Calculated properties

| Crystal | Space group | Case | Method | Result |
|---|---|---|---|---|
| Al$_{2}$Nb$_{2}$Ti | P4/mbm | - | DFT-PBEsol | electronic density of states near the Fermi level (within about 0.4 eV) 0.773 states/eV per atom |
| (0001) In$_{2}$Cu$_{3}$ surface | P$\bar{3}$m1 | 21.5 Å film | DFT-r2SCAN | calculated E$_{gap}$ 0.0 eV |